PBE+D3(BJ) gives wurtzite BP (P63mc) (at 2 GPa) a direction-averaged hole mass mh (harmonic mean) of 0.368 mₑ. r2SCAN predicts that Na2HgO2 (No. 139) ((001) plane strained biaxially by -1.5%) (remark: doubtful) has a direction-averaged hole mass mh (harmonic mean) of 1.907 mₑ. GFN1-xTB (tight binding) predicts that cubic boron arsenide (No. 216) (at p = 6 GPa) has a direction-averaged hole mass mh (harmonic mean) of 0.203 mₑ. LDA gives wurtzite CdSe (P63mc) a direction-averaged hole mass mh (harmonic mean) of 0.141 mₑ. Experimentally, it has a hole mass of 0.6 m_e (density-of-states).